Calculated properties

At the MACE-MPA-0 (machine-learned potential) level, tetragonal Ga₃NiRh₂ (space group P4/mmm, No. 123) (remark: without LO-TO splitting) shows a highest zone-center phonon of 212 cm-1. According to MACE-MPA-0 (machine-learned potential), the (11-20) surface of MgCd3Se3Te (space group P3m1) (4.4 Å film) has a surface energy of 0.2 J/m2. At the HSE06 level, a (100) surface slab of CaGa₃Zn (≈8 Å thick, Ca → Sr substitution at the outermost Ca sites) shows a work function of 3.8 eV. According to v2-sregTM, Ba2PtSi (space group R3m) has a density of states within about 0.4 eV of the Fermi level of 0.774 states/eV per atom. At the PBEsol level, an orthorhombic Al₂InNP₂(100) slab (space group Imm2, No. 44) (slab thickness = 9.4 Å) shows a surface energy of 1.0 J/m2. According to SG4, orthorhombic Ta₃W₁₃ (space group Amm2, No. 38) has a density of states within about 0.4 eV of the Fermi level of 0.401 states/eV per atom. According to r2SCAN, hexagonal BaCu₂Si (space group P6₃/mmc, No. 194) has a lattice constant a of 4.169 Å, a lattice constant c of 11.28 Å, a density of 5.719 g/cm³, a mean distance to the nearest neighbour of 2.604 Å and a shortest distance between two atoms of 2.427 Å. At the HSE06 level, an orthorhombic GeHfNi(100) slab (space group Pnma, No. 62) (slab thickness = 12.9 Å) (remark: doubtful: it includes the strain energy of another functional's geometry) shows a surface energy of 2.5 J/m2.